DFT results

Formula, Symmetry, Case, Method, Remark, Result
ferroelectric LiTaO3, -, silver in an interstitial position (Ag_i), r2SCAN meta-GGA, -, dNN(Ag–O) at q = 0 2.16 angstrom
B-Nb2O5, No. 15, silver in an interstitial position (Ag_i), DD-RSH-CAM, -, dNN(Ag–O) at q = +5 1.90 angstrom; dNN(Ag–O) at q = +4 1.94 angstrom; dNN(Ag–O) at q = +3 2.08 angstrom; dNN(Ag–O) at q = +2 2.06 angstrom; dNN(Ag–O) at q = +1 2.10 angstrom
body-centered tetragonal NbO2, No. 88, silver in an interstitial position (Ag_i), DD-RSH-CAM, this charge state isn't settled, dNN(Ag–O) at q = +3 2.15 angstrom; dNN(Ag–O) at q = +1 2.11 angstrom; dNN(Ag–O) at q = -1 2.16 angstrom